First-principles data

SevenNet-l3i5 (machine-learned potential) predicts that RuMoV2CN (C2, no. 5) has a mixing enthalpy with respect to Imm2 Mo3RuCN and Imm2 V3RuCN of 24.16 meV/atom.